{"compound": "K2InBr5", "space_group": "C2", "method": "GGA-PBEsol", "remark": "without LO-TO splitting", "top zone-centre optical mode [cm⁻¹]": 211}
{"compound": "Ag2AuIn", "space_group": "P4/mmm", "method": "HISS", "electronic DOS in a window of about ±0.2 eV centered on the Fermi energy [states/eV per atom]": 0.212, "⟨v_F⟩ [10⁵ m/s]": 15.03, "G_VRH [GPa]": 17.93, "isotropic Young's modulus in the Voigt–Reuss–Hill (VRH) scheme [GPa]": 50.70, "elastic constant C11 [GPa]": 110.5, "elastic constant C12 [GPa]": 106.4}
{"compound": "L12 TiIr3", "space_group": "Pm-3m", "system": "P = 2 GPa", "method": "HSE06 hybrid DFT", "remark": "without LO-TO splitting", "top zone-centre optical mode [cm⁻¹]": 210}
{"compound": "CsKBi2O5", "space_group": "P1", "method": "GGA-PBEsol", "remark": "doubtful", "crystal density [g/cm3]": 5.480, "nearest-neighbor distance averaged over all atoms [angstrom]": 2.240, "a-axis lattice constant [angstrom]": 5.870, "b-axis length [angstrom]": 6.563, "c lattice constant [angstrom]": 6.579, "average nearest-neighbor distance around Cs (CN = 6) [angstrom]": 3.186}